Calculated properties

We ran r2SCAN+U on Y2CoTiO6 (space group P21/m) and found that its E_f is -3.26 eV/atom.
We ran r2SCAN on Gd2ReO5 (space group I4/m) and found that its computed band gap E_g is 1.32 eV.